When the etch step (*Si)SiF3 + HF(g) + NH3(g) → *SiH + NH3(g) + SiF4(g) (HF breaking the last Si-Si back bond, with NH3 as the proton's relay; once the site has reacted with 2 HF) on Si(111), with one H on each top Si atom (1.15 nm² cell) is calculated with r2SCAN+rVV10, the d(Si–H) of the new bond in the product is 1.47 Å.
When the etch step (*Si)GeF3 + HF(g) + H2O(g) → *SiH + GeF4(g) + H2O(g) (HF breaking the last Ge-Si back bond, with H2O as the proton's relay; once the site has reacted with 2 HF) on Si0.5Ge0.5(100)-(2×1), with one H on each dimer atom (at a site where one Ge atom starts bonded to F at 1.72, F at 1.74, F at 1.74, Si at 2.39 Å, 1.22 nm² cell) is calculated with r2SCAN+rVV10 (remark: one random arrangement of the alloy), the d(Si–H) of the new bond in the product is 1.49 Å.